Calculated properties

DFT (PBE) gives Ge-IV (pressurized to 4 GPa) a DOS within ~0.2 eV of EF of 0.194 states/eV per atom.
DFT (PBEsol) predicts that RuAl2 (space group P-3m1, trigonal) has a DOS within ~0.2 eV of EF of 0.587 states/eV per atom and a ⟨vF⟩ of 5.194 10⁵ m/s.
DFT (PBE) predicts that Pt2Si (space group P6_3/mmc, hexagonal) has a DOS within ~0.2 eV of EF of 0.414 states/eV per atom.
PW91+SOC gives TiMo (space group Cmmm, orthorhombic) (uniaxial [010] strain of +1%, laterally clamped) a DOS within ~0.2 eV of EF of 1.207 states/eV per atom and a ⟨vF⟩ of 4.344 10⁵ m/s.
DFT (PBEsol) gives InBSb2 (space group R3m) (at 4.5 GPa) a DOS within ~0.2 eV of EF of 0.332 states/eV per atom and a ⟨vF⟩ of 6.196 10⁵ m/s.
PBE+D3(BJ) gives In5Bi3 (space group R3m, rhombohedral) (at the lattice parameters of Bi3Sb5) a DOS within ~0.2 eV of EF of 0.558 states/eV per atom.
DFT (PBEsol) gives Ga2TeS (space group P4/mmm, tetragonal) (pressurized to 1 GPa) a DOS within ~0.2 eV of EF of 0.312 states/eV per atom and a ⟨vF⟩ of 9.562 10⁵ m/s.
revPBE predicts that CsCl-type YRh (remark: doubtful) has a DOS within ~0.2 eV of EF of 0.545 states/eV per atom and a ⟨vF⟩ of 4.853 10⁵ m/s.